Task: estimate the LDA on r2SCAN+rVV10 geometries result for a freestanding Hf0.5Zr0.5O2 membrane with (101) faces and 6 cation layers, derived from the tetragonal P42/nmc polymorph (orientation given in the axes of a 3.6 × 3.6 × 5.2 Å cell, Hf planes alternating with Zr planes, 2 H2O per surface, in-plane cell area 45 Å²) (remark: the same calculation in r2SCAN+rVV10 missed its lab check).
Answer: specific surface energy (mean of both faces, relative to the crystal and free H2O at 0 K) 0.2 J m⁻²